DFT results

## Na<sub>2</sub>BaMnP<sub>2</sub>O<sub>8</sub> (P-3m1)
r²SCAN results
E<sub>f</sub>: -2.67 eV per atom